DFT results

DFT-HSE06 predicts that Hf4Se3S5 (space group Cm) (Cm order with 50% unlike pairs) (remark: doubtful: it includes the strain energy of another functional's geometry) has an energy relative to the Cm order with 58% unlike pairs of -1.530 meV/atom.